Simulation summary

Ga<sub>13</sub>SbAs<sub>7</sub>P<sub>7</sub> (41-50) surface (space group R3, no. 146) by r²SCAN => surface energy 0.62 J/m²
Cu<sub>16</sub>Mg<sub>7</sub>PdSi<sub>8</sub>Se<sub>24</sub>S<sub>8</sub> (11-1) surface (space group Cm, no. 8) by r²SCAN => surface energy 0.49 J/m²
AcTaO<sub>4</sub> (001) surface (space group Pnma, no. 62) by r2SCAN+rVV10 => surface energy 0.79 J/m²
Sc<sub>2</sub>InGe<sub>2</sub> (211) surface (space group P4/mbm, no. 127) by r²SCAN => surface energy 0.77 J/m²